Al2 Sc9 Zr1 (P4/mmm, no. 123), point defect Ge_Al, 1 in 4
functional: r²SCAN+SOC
density of states within about 0.4 eV of the Fermi level: 1.277 states/eV per atom